DyCoGa5 (P4/mmm): theory against experiment

Lattice constant c: calculated: DFT-PBEsol 6.698 Å | experiment: 6.802 Å (HoCoGa5 type)
Lattice constant a: calculated: DFT-PBEsol 4.144 Å | experiment: 4.216 Å (HoCoGa5 type)